Calculated properties

[TiO(C₂H₃O₂)(H₂O)₄]⁺ in aqueous solution (distorted pentagonal bipyramidal, singlet, ligand bound by 2 carboxyl O; ligand, in any protonation state: acetate) was studied in ωB97M-V/SMD//B3LYP-D4 with no outer waters, where its Ti–O(carboxy) WBI equals 0.38, its Wiberg bond order between Ti and the oxo ligand equals 2.02, its Ti–Ow Wiberg bond index (min) equals 0.18 and its largest Ti–water Wiberg bond order equals 0.32.

aqueous [TiO(C2H4NO2)(OH)2(H2O)]⁻ (distorted octahedral, singlet, ligand bound by 1 amine N and 1 carboxyl O; ligand, in any protonation state: glycinate) was studied in ωB97M-V/SMD//B3LYP-D4 with no outer waters, where its Ti–O(carboxy) WBI equals 0.36, its Wiberg index of the titanium–amine nitrogen bond equals 0.30, its Wiberg bond order between Ti and the oxo ligand equals 1.81, its bond order between titanium and coordinated OH⁻ from Wiberg analysis equals 0.73 and its WBI(Ti–OH₂) equals 0.10.